clean Si(001)-2x1, one Ga in the nearest non-bonded like site of the top layer, reaction PH3(g) → PH2* + H* (dissociative adsorption) at the two atoms of one dimer (bare Si and bare Si), slab model with a 2.36 nm² lateral cell; transition-state theory on r2SCAN+rVV10 (remark: this method missed its lab check on barriers; the adsorbed state is at another site); log10 of the rate constant of crossing the barrier in s⁻¹ (from the adsorbed state, 400 °C) 7.0; log10 of the rate constant of crossing the barrier in s⁻¹ (from the adsorbed state, 600 °C) 8.2; log10 of the rate constant of crossing the barrier in s⁻¹ (from the adsorbed state, 800 °C) 9.0; log10 of the rate constant of crossing the barrier in s⁻¹ (from the adsorbed state, 1000 °C) 9.6
clean Si(001) 2×1, reaction AsH3(g) → AsH2* + H* (dissociative adsorption; AsH2 goes to the Si atom and H to the P atom) at the two atoms of one dimer (bare Si and bare P), slab model with a 2.36 nm² lateral cell; transition-state theory on rev-vdW-DF2//r2SCAN+rVV10 (remark: r2SCAN+rVV10 missed its lab check on barriers; the adsorbed state is at another site); log10 of the rate constant of crossing the barrier in s⁻¹ (from the adsorbed state, 400 °C) 7.2; log10 of the rate constant of crossing the barrier in s⁻¹ (from the adsorbed state, 600 °C) 8.6; log10 of the rate constant of crossing the barrier in s⁻¹ (from the adsorbed state, 800 °C) 9.4; log10 of the rate constant of crossing the barrier in s⁻¹ (from the adsorbed state, 1000 °C) 10.0
H-covered 4H-SiC(0001) surface with steps one bilayer high, reaction H* + H* → H2(g) (recombinative desorption) at an atom of a step's edge and the lower terrace's nearest (C-H and Si-H), slab model with a 2.62 nm² lateral cell; transition-state theory on HSE06-D3(BJ)//r2SCAN+rVV10 (remark: r2SCAN+rVV10 missed its lab check on barriers); log10 of the rate constant of crossing the barrier in s⁻¹ (1100 °C) 0.6; log10 of the rate constant of crossing the barrier in s⁻¹ (1350 °C) 2.9; log10 of the rate constant of crossing the barrier in s⁻¹ (1600 °C) 4.5
OH-terminated α-cristobalite SiO2(101), 4.9 single SiOH/nm², reaction O-H* + YCp3 → O-Y(C5H5)2* + CpH (first ligand exchange), slab model with a 1.63 nm² lateral cell; transition-state theory on r2SCAN+rVV10 (remark: this method missed its lab check on barriers; the products lie above the transition state); log10 of the rate constant of crossing the barrier in s⁻¹ (from the adsorbed state, 100 °C) 5.6; log10 of the rate constant of crossing the barrier in s⁻¹ (from the adsorbed state, 200 °C) 7.1; log10 of the rate constant of crossing the barrier in s⁻¹ (from the adsorbed state, 300 °C) 8.1; log10 of the rate constant of crossing the barrier in s⁻¹ (from the adsorbed state, 400 °C) 8.8
stepped H-covered Si(001)-(2×1) with SB steps of the nonrebonded type, reaction Si3H8(g) + H* → Si2H5* + SiH4(g) (exchange with a surface group; the molecule's Si atom gives one of its own H atoms to the leaving group, and takes the surface's) at a surface Si atom at a step's edge, slab model with a 4.73 nm² lateral cell; transition-state theory on HSE06-D3(BJ)//r2SCAN+rVV10 (remark: not checked against measurements); log10 of the rate constant of crossing the barrier in s⁻¹ (from the adsorbed state, 800 °C) 4.9; log10 of the rate constant of crossing the barrier in s⁻¹ (from the adsorbed state, 1000 °C) 6.0
Ge(100)(2×1)-Cl, one Cl atop each dimer atom, etch step (*Ge)GeCl3 + Cl(g) → *Ge• + GeCl4(g) (Cl• breaking the last Ge-Ge back bond; once the site has reacted with 2 Cl2), periodic surface cell, 1.28 nm² in area; transition-state theory on HSE06-D3(BJ)//r2SCAN+rVV10 (remark: this method missed its lab check on barriers; includes the strain of a crowded layer; semilocal DFT tends to lower or remove radicals' barriers); log10 of the rate constant of crossing the barrier in s⁻¹ (from the adsorbed state, 25 °C) 5.1; log10 of the rate constant of crossing the barrier in s⁻¹ (from the adsorbed state, 250 °C) 8.2; log10 of the rate constant of crossing the barrier in s⁻¹ (from the adsorbed state, 600 °C) 9.8
amorphous InGaZnO4 surface bearing 6.9 OH groups per nm², reaction O-Ti(NMe2)3* + H2O → O-Ti(NMe2)2(OH)* + HNMe2 (co-reactant's ligand exchange; following O-H* + Ti(NMe2)4 → O-Ti(NMe2)3* + HNMe2; the grafted Ti is bonded to two O of the surface), slab model with a 1.16 nm² lateral cell; transition-state theory on r2SCAN+rVV10 (remark: this method missed its lab check on barriers; a higher saddle may lie on the way; one patch of a glass that a learned potential made; the products lie above the transition state); log10 of the rate constant of crossing the barrier in s⁻¹ (from the adsorbed state, 400 °C) 7.3
Ru(0001) clean surface, reaction TaCl5 → TaCl4* + Cl* (dissociative adsorption), slab model with a 1.01 nm² lateral cell; transition-state theory on r2SCAN+rVV10 (remark: this method missed its lab check on barriers); log10 of the rate constant of crossing the barrier in s⁻¹ (from the adsorbed state, 100 °C) 11.3; log10 of the rate constant of crossing the barrier in s⁻¹ (from the adsorbed state, 200 °C) 11.5; log10 of the rate constant of crossing the barrier in s⁻¹ (from the adsorbed state, 300 °C) 11.7; log10 of the rate constant of crossing the barrier in s⁻¹ (from the adsorbed state, 400 °C) 11.8
H-terminated Si(001)-(2×1) except at the reaction site, reaction SiH3CH3(g) → SiH3* + CH3* (dissociative adsorption; SiH3 goes to the Ge atom and CH3 to the Si atom) at neighbouring atoms of two dimers in one row (bare Si and bare Ge), slab model with a 2.36 nm² lateral cell; transition-state theory on HSE06-D3(BJ)//r2SCAN+rVV10 (remark: r2SCAN+rVV10 missed its lab check on barriers); log10 of the rate constant of crossing the barrier in s⁻¹ (from the adsorbed state, 800 °C) 7.2; log10 of the rate constant of crossing the barrier in s⁻¹ (from the adsorbed state, 1000 °C) 8.0
hydroxyl-covered α-Al2O3(0001) surface bearing 15.3 bridging OH groups nm⁻², reaction O-AlMeCl* + H2O → O-AlCl(OH)* + CH4 (co-reactant's ligand exchange; following O-H* + AlMe2Cl → O-AlMeCl* + CH4; the grafted Al is bonded to one O and two OH of the surface), slab model with a 1.37 nm² lateral cell; transition-state theory on r2SCAN+rVV10 (remark: this method missed its lab check on barriers); log10 of the rate constant of crossing the barrier in s⁻¹ (from the adsorbed state, 300 °C) 7.1; log10 of the rate constant of crossing the barrier in s⁻¹ (from the adsorbed state, 400 °C) 7.8
Si3N4 (amorphous, surface NH2: 4.3 nm⁻², surface NH: 4.3 nm⁻²), etch step (*N)3SiF + HF(g) + H2O(g) → (*N)2SiF2 + *NH + H2O(g) (HF breaking the Si-N back bond, with H2O as the proton's relay), site: Si, initial bonds: F 1.61 Å, N 1.74 Å, N 1.74 Å, N 1.75 Å, bond broken: 1.74 Å, cell area: 1.16 nm²; transition-state theory on r2SCAN+rVV10 (remark: this method missed its lab check on barriers; a lower path may exist; its edge-sharing tetrahedra may be unusually reactive; one patch of a glass that a learned potential made; one site of one small amorphous model; the surface is metastable, as it has a lower form); log10 of the rate constant of crossing the barrier in s⁻¹ (from the adsorbed state, 25 °C) -20.2; log10 of the rate constant of crossing the barrier in s⁻¹ (from the adsorbed state, 250 °C) -6.0; log10 of the rate constant of crossing the barrier in s⁻¹ (from the adsorbed state, 600 °C) 1.5
Ir(111) clean surface, reaction Ti(NMe2)3* → Ti(NMe2)2* + NMe2* (further dissociation; following Ti(NMe2)4 → Ti(NMe2)3* + NMe2*; the grafted Ti is bonded to three Ir of the surface), slab model with a 1.02 nm² lateral cell; transition-state theory on rev-vdW-DF2//r2SCAN+rVV10 (remark: not checked against measurements); log10 of the rate constant of crossing the barrier in s⁻¹ (100 °C) 0.5; log10 of the rate constant of crossing the barrier in s⁻¹ (200 °C) 3.1; log10 of the rate constant of crossing the barrier in s⁻¹ (300 °C) 4.9; log10 of the rate constant of crossing the barrier in s⁻¹ (400 °C) 6.1
α-AlF3(01-12) with one added AlF3 unit, ligand transfer F* + AlCl(CH3)2 → CH3* + AlFCl(CH3), which hands CH3 to the added Al atom (originally bonded to 5 F), 1.92 nm² cell; transition-state theory on ωB97M-V//r2SCAN+rVV10 (remark: r2SCAN+rVV10 missed its lab check on barriers; a higher saddle may lie on the way; the barrier may be largely the molecule's release from another site; the products lie above the transition state); log10 of the rate constant of crossing the barrier in s⁻¹ (from the adsorbed state, 150 °C) -9.8; log10 of the rate constant of crossing the barrier in s⁻¹ (from the adsorbed state, 250 °C) -5.4; log10 of the rate constant of crossing the barrier in s⁻¹ (from the adsorbed state, 350 °C) -2.4
hydrogen-passivated silicon (001) 2×1 surface with one buried Sn atom just under the reaction site, reaction H* + H* → H2(g) (recombinative desorption) at the two atoms of one dimer (Si-H and Si-H), slab model with a 2.36 nm² lateral cell; transition-state theory on HSE06-D3(BJ)//r2SCAN+rVV10 (remark: r2SCAN+rVV10 missed its lab check on barriers); log10 of the rate constant of crossing the barrier in s⁻¹ (400 °C) -5.4; log10 of the rate constant of crossing the barrier in s⁻¹ (600 °C) -1.0; log10 of the rate constant of crossing the barrier in s⁻¹ (800 °C) 1.7; log10 of the rate constant of crossing the barrier in s⁻¹ (1000 °C) 3.5
W(110) with 3.5 O per nm² on its terrace, etch step *WO + *O → WO2(g) (the W is an adatom, and takes O from the terrace), 1.13 nm² cell; transition-state theory on r2SCAN+rVV10 (remark: not checked against measurements; the products lie above the transition state); log10 of the rate constant of crossing the barrier in s⁻¹ (25 °C) 4.5; log10 of the rate constant of crossing the barrier in s⁻¹ (250 °C) 8.2; log10 of the rate constant of crossing the barrier in s⁻¹ (600 °C) 10.1
otherwise adsorbate-free Ge(001)-(2×1), reaction Cl* + H* → HCl(g) (recombinative desorption) at the two atoms of one dimer (Ge-Cl and Sn-H), slab model with a 2.56 nm² lateral cell; transition-state theory on rev-vdW-DF2//r2SCAN+rVV10 (remark: r2SCAN+rVV10 missed its lab check on barriers; the products lie above the transition state); log10 of the rate constant of crossing the barrier in s⁻¹ (300 °C) 2.7; log10 of the rate constant of crossing the barrier in s⁻¹ (400 °C) 4.3; log10 of the rate constant of crossing the barrier in s⁻¹ (500 °C) 5.4
Ta(110) clean surface, reaction RuCp2 → Ru(C5H5)* + C5H5* (dissociative adsorption), slab model with a 1.23 nm² lateral cell; transition-state theory on RPBE//r2SCAN+rVV10 (remark: r2SCAN+rVV10 missed its lab check on barriers; a higher saddle may lie on the way; the saddle covers only a later part of the step); log10 of the rate constant of crossing the barrier in s⁻¹ (from an intermediate, 100 °C) 10.4; log10 of the rate constant of crossing the barrier in s⁻¹ (from an intermediate, 200 °C) 11.0; log10 of the rate constant of crossing the barrier in s⁻¹ (from an intermediate, 300 °C) 11.4; log10 of the rate constant of crossing the barrier in s⁻¹ (from an intermediate, 400 °C) 11.7
otherwise clean Ge0.875Sn0.125(001)-2×1, strained to the lattice of Ge (−1.9%), reaction H* + H* → H2(g) (recombinative desorption) at neighbouring atoms of two dimers in one row (Ge-H and Ge-H), 2.56 nm² cell; transition-state theory on rev-vdW-DF2//r2SCAN+rVV10 (remark: r2SCAN+rVV10 missed its lab check on barriers; a state with two lone dangling bonds may have a lower, spin-polarized form; one random arrangement of the alloy); log10 of the rate constant of crossing the barrier in s⁻¹ (300 °C) 4.1; log10 of the rate constant of crossing the barrier in s⁻¹ (400 °C) 5.4; log10 of the rate constant of crossing the barrier in s⁻¹ (500 °C) 6.4
clean Si(001)-(2×1) under −1.5% biaxial strain, reaction N (adatom) + Si (top layer) → N (top layer) + Si (adatom) (an adatom's exchange into the top layer), slab model with a 2.29 nm² lateral cell; transition-state theory on HSE06-D3(BJ)//r2SCAN+rVV10 (remark: not checked against measurements); log10 of the rate constant of crossing the barrier in s⁻¹ (400 °C) 5.4; log10 of the rate constant of crossing the barrier in s⁻¹ (600 °C) 7.2; log10 of the rate constant of crossing the barrier in s⁻¹ (800 °C) 8.3; log10 of the rate constant of crossing the barrier in s⁻¹ (1000 °C) 9.1
Mo(110) clean surface, reaction W(CO)6 → W(CO)5* + CO* (dissociative adsorption), slab model with a 1.12 nm² lateral cell; transition-state theory on rev-vdW-DF2//r2SCAN+rVV10 (remark: r2SCAN+rVV10 missed its lab check on barriers); log10 of the rate constant of crossing the barrier in s⁻¹ (from the adsorbed state, 100 °C) 10.2; log10 of the rate constant of crossing the barrier in s⁻¹ (from the adsorbed state, 200 °C) 10.6; log10 of the rate constant of crossing the barrier in s⁻¹ (from the adsorbed state, 300 °C) 11.0; log10 of the rate constant of crossing the barrier in s⁻¹ (from the adsorbed state, 400 °C) 11.2
GaSb(110) surface without adsorbates, reaction As (adatom) + Sb (top layer) → As (top layer) + Sb (adatom) (an adatom's exchange into the top layer), slab model with a 1.58 nm² lateral cell; transition-state theory on rev-vdW-DF2//r2SCAN+rVV10 (remark: not checked against measurements; a lower path may exist); log10 of the rate constant of crossing the barrier in s⁻¹ (400 °C) 8.2; log10 of the rate constant of crossing the barrier in s⁻¹ (550 °C) 8.9; log10 of the rate constant of crossing the barrier in s⁻¹ (700 °C) 9.4
bare bixbyite In2O3(111), ligand transfer O* + NbCl5 → O-NbCl4* + Cl*, which hands Cl to a top In atom (originally bonded to 5 O), 1.78 nm² cell; transition-state theory on rev-vdW-DF2//r2SCAN+rVV10 (remark: not checked against measurements; a higher saddle may lie on the way); log10 of the rate constant of crossing the barrier in s⁻¹ (from the adsorbed state, 150 °C) -1.0; log10 of the rate constant of crossing the barrier in s⁻¹ (from the adsorbed state, 250 °C) 1.4; log10 of the rate constant of crossing the barrier in s⁻¹ (from the adsorbed state, 350 °C) 3.1
Co(0001) with 1.2 Cl per nm² on its terrace, etch step *CoCl + *Cl → CoCl2(g) (the Co is an adatom, and takes Cl from the terrace), 0.84 nm² cell; transition-state theory on r2SCAN+rVV10 (remark: not checked against measurements; a higher saddle may lie on the way; the products lie above the transition state); log10 of the rate constant of crossing the barrier in s⁻¹ (25 °C) 7.6; log10 of the rate constant of crossing the barrier in s⁻¹ (250 °C) 9.8; log10 of the rate constant of crossing the barrier in s⁻¹ (600 °C) 11.0
Nb(110) with 7.3 F per nm² on its terrace, etch step *NbO + *F → NbOF(g) (the Nb is an adatom, and takes F from the terrace), 1.23 nm² cell; transition-state theory on r2SCAN+rVV10 (remark: not checked against measurements; the products lie above the transition state); log10 of the rate constant of crossing the barrier in s⁻¹ (25 °C) 5.8; log10 of the rate constant of crossing the barrier in s⁻¹ (250 °C) 8.9; log10 of the rate constant of crossing the barrier in s⁻¹ (600 °C) 10.6